DFT results

formula & symmetry & case & theory & remark & result \\
\hline
ordered NaBeSb$_{0.5}$As$_{0.5}$ & P$\bar{6}$m2, no. 187 & superlattice period 1 + 1 & r²SCAN & - & formation energy -0.4 eV per atom \\
K2Pd3Se4 & Fmmm & - & GGA-PBEsol & doubtful & static dielectric constant 14 \\
ordered Mg$_{0.25}$Cd$_{0.75}$O & P$\bar{4}$3m, no. 215 & [110] axis strained uniaxially by -0.75% & HSE06 & - & calculated smallest direct gap 1.816 eV; energy relative to the unstrained cell 0.204 meV/atom; uniaxial stress, positive in tension -0.580 GPa \\
K$_2$Li$_4$BiAs & Pmm2, no. 25 & - & MACE-MPA-0+D3(BJ) (machine-learned potential) & - & shear modulus (Hill average) 13.55 GPa; Young's modulus (Hill average) 33.95 GPa; highest zone-centre vibration of the computed cell 421.5 cm⁻¹; energy of mixing from KLi2As and KLi2Bi in the Pmmn structure 12.10 meV/atom; Poisson's ratio (Hill average) 0.253; longitudinal speed of sound in a polycrystal 3.528 km/s \\